First-principles data

Calculations on an In atom (neighbours O at 2.18, 2.20, 2.22, 2.22, 2.25 and 2.32 Å; nearest metal Zn at 3.06 Å; 3.92 Å from the defect) at an O vacancy (charge +1; the missing O was bonded to 2 In and 2 Zn; nearest metals In at 2.1 Å, Zn at 2.4 Å, In at 2.4 Å, Zn at 2.8 Å and Zn at 3.8 Å) in InGaZnO4 in the amorphous state with HSE06 on r2SCAN geometries (remark: a learned potential made the glass; it may ionize in a larger cell; this form is never the stable one in HSE06) yield an integrated s spin density within the atom's PAW sphere of 0.015 electrons, a p-electron spin moment of the atom within its PAW sphere of 0.003 electrons and a d spin density integrated over the atom's PAW sphere of 0.001 electrons.